Simulation summary

When a vacancy on the O sublattice (V_O) in indium oxide (Pbcn) (growth environment most conducive to this defect, lattice site 4c (0, 0.96, 0.25)) is calculated with r2SCAN with HSE06 band edges (remark: further charges may be stable), the E_form at the VBM (q = +2) is -4.21 eV, the E_form at the VBM (q = +1) is -1.79 eV and the E_form at the VBM (q = 0) is 0.67 eV. When the (100) surface plane of Al₂Au₂Sr (P4/nmm) (terminated by Al2Au2Sr over Al2Au2Sr) is calculated with r²SCAN, the out-of-plane displacement of outer strontium atoms (positive away from the slab centre) is 0.01 angstrom and the out-of-plane displacement of outer gold atoms (positive away from the slab centre) is -0.13 angstrom. We ran r²SCAN on the (101̄) surface plane of O₆RhSbSr₂ (P2₁/c) (terminated by 2 O over O) and found that its specific surface energy is 1.51 J/m^2. We ran r2SCAN+U on a neutral vacancy on the Li sublattice (V_Li) in CaF₆LiNi (P3̄1c) (Li-rich) and found that its ΔE_f is 6.29 eV.